Al8CeFe4 (space group #139) was studied in r2SCAN, where its enthalpy of formation equals -0.4 eV per atom.